DFT results

Crystal, Symmetry, System, experiment, Method, Calculated bandgap energy [eV]
cubic strontium titanate, No. 221, ε_biax = +1.5% in the (001) plane, "unstrained SrTiO3 (cubic perovskite, Pm-3m): band gap = 3.2 eV", GW (G0W0@PBE), 3.1
SnPtS4, P2/m, "+1% biaxial strain in the (100) plane, other dimensions held", -, PBE0@PBE, 1.9
Al8O8Se3Te, No. 12, at 2.5 GPa, -, PBEsol, 0.0
Ni2RuSi6, No. 164, "(0001) plane strained biaxially by +2.4%, remaining dimensions unchanged", -, PBEsol, 0.0